First-principles data

Q: What does r2SCAN give for substitutional N on the O site near the interface of Al2O3 on Al0.25Ga0.75N(0001) (in a-Al2O3, 1.0 Å from interface 1 with the Ga face (0001) of Al0.25Ga0.75N, bonded to 2 Al and 1 Ga) (remark: one site in one model; a nearby site is lower; a lower state of another sort isn't counted; includes a wider rearrangement of the stack; not converged with the cell's size; the same calculation in HSE06 missed its lab check)?
A: The effective correlation energy U (charge +3) is 0.40 eV and the effective correlation energy U (charge +2) is 0.79 eV.

Q: What does HSE06 give for interstitial carbon close to the interface of SiO2 with the (1-100) face of 4H-SiC (in a-SiO2, 1.1 Å from interface 1, nearest neighbours 1 C + 1 O (q = +2) and 1 O + 2 Si (q = -2)) (remark: one site in one model; includes a wider rearrangement of the stack; its rebonding leaves an atom further out short of a bond; the defect moves or rebonds away from this site; its depth differs with its charge; this method missed its lab check)?
A: The effective correlation energy U (charge +1) is 0.66 eV and the effective correlation energy U (charge 0) is 0.93 eV.

Task: estimate the HSE06 result for oxygen vacancy near the Al2O3/Ge(001) interface (defect 6.0 Å deep in amorphous Al2O3 from its interface (no. 1) with the top surface of (001)-oriented Ge, at a site bound to 3 Al) (remark: one site in one model; includes a wider rearrangement of the stack; not converged with the cell's size; a lower structure may be missing; this method missed its lab check).
Answer: effective correlation energy U (charge +1) -2.27 eV

Task: estimate the HSE06 result for a Ga vacancy near the interface of pseudomorphic Al0.25Ga0.75N on GaN(0001) (6.1 Å into the Al0.25Ga0.75N from interface 2, the N face, (000-1), of GaN against Al0.25Ga0.75N, at a site bonded to 4 N) (remark: one site in one model; the defect moves or rebonds away from this site; includes a wider rearrangement of the stack; not converged with the cell's size; a broken-symmetry spin state; this method missed its lab check).
Answer: effective correlation energy U (charge +2) -0.40 eV

Task: estimate the HSE06 result for interstitial O near the interface of amorphous ZrO2 on amorphous Al2O3 (0.9 Å into the amorphous Al2O3 from interface 1, bonded to 2 Al + 1 Zr at charge +2, bonded to 3 Al at charge -2) (remark: one site in one model; the defect moves or rebonds away from this site; not converged with the cell's size; this method missed its lab check).
Answer: effective correlation energy U (charge +1) -0.48 eV

Q: What does HSE06 give for an interstitial H atom near the interface of a HfO2 layer on Ge(001) (0.4 Å into the Ge from interface 2, the lower (001) face of Ge against HfO2, bonded to 1 O at charge +1, bonded to 1 O at charge -1) (remark: one site in one model; includes a wider rearrangement of the stack; its rebonding leaves an atom further out short of a bond; the H stays a proton, with its electrons on the stack's own atoms; its depth differs with its charge; this method missed its lab check)?
A: The effective correlation energy U (charge 0) is -3.64 eV.

Q: What does TASK give for N on O's site near the interface of amorphous Al2O3 on amorphous InGaZnO4 (2.6 Å into the amorphous Al2O3 from interface 2, at a site bonded to 2 Al) (remark: one site in one model; includes a wider rearrangement of the stack; not converged with the cell's size; an unsure charge correction; its depth differs with its charge; the same calculation in HSE06 missed its lab check)?
A: The effective correlation energy U (charge +4) is 1.45 eV and the effective correlation energy U (charge +3) is -1.85 eV.

Task: estimate the HSE06 result for a P vacancy near the interface of Al2O3 on In-terminated InP(001) (1.9 Å into the InP from interface 2, the lower cation-terminated (001) face of InP against Al2O3, at a site bonded to 4 In) (remark: one site in one model; includes a wider rearrangement of the stack; this method missed its lab check).
Answer: effective correlation energy U (charge -1) -0.10 eV